First-principles data

We ran TASK on a sheet of InGa$_2$Te$_2$Se (Cm) (2 ML) and found that its effective mass of electrons is 0.42 m0.
When Sb$_8$Se$_5$STe$_6$ (Cm) is calculated with rev-vdW-DF2 (remark: doubtful: the gap is so narrow that the bands may be inverted), the effective mass of electrons is 0.13 m0.
We ran HLE17 on KIrTeSe (C2/m) (remark: doubtful) and found that its effective mass of electrons is 0.39 m0.
When Cd$_2$Si$_2$SbPAs$_2$ (C2) is calculated with r2SCAN meta-GGA, the effective mass of electrons is 0.11 m0.
We ran MVS on a sheet of cadmium dibromide (R-3m) (3 ML) and found that its effective mass of electrons is 0.34 m0.
When a sheet of Hf2ZrS3Se3 (P31m) (2 layers) is calculated with HSEsol+SOC, the effective mass of electrons is 0.41 m0.
We ran DFT (PBEsol) on Rb$_2$CaCl$_2$I$_2$ (I4/mmm) and found that its effective mass of electrons is 0.33 m0.
When Bi4MoWO12 (C2) is calculated with DFT-LDA (remark: doubtful), the effective mass of electrons is 1.26 m0.
When a sheet of AgCrO$_3$F (C2/m) (2 ML) is calculated with r²SCAN+rVV10, the effective mass of electrons is 2.67 m0.
When NaAg$_2$AsO$_4$ (I-42m) is calculated with OFR2, the effective mass of electrons is 0.28 m0.
We ran r²SCAN+D4 on BaCaAs$_2$ (P-6m2) (remark: doubtful: the gap is so narrow that the bands may be inverted) and found that its effective mass of electrons is 0.23 m0.
When Ba$_4$SrMg$_3$Si$_4$ (Pm) is calculated with LAK, the effective mass of electrons is 0.36 m0.